First-principles data

| crystal | symmetry | functional | volume [Å³/atom] |
|---|---|---|---|
| InGa4Sb5 | Cm | PET-OMat-S (machine-learned potential) | 31.3 |